Formula & Space group & System & Theory & Minimum B-Al distance [Å] & Minimum B-Ti distance [Å] & B offset from the closest perfect-lattice Al position (a vacancy) [Å] & Jump length of B [Å] \\
\hline
AlTi$_{2}$C & P6$_{3}$/mmc & diffusion of interstitial B, at the highest saddle for diffusion within the (001) plane, B next to 3 Al and 2 Ti, host Al displaced off the lattice sites & r²SCAN & 2.10 & 2.40 & 0.91 & 3.06 \\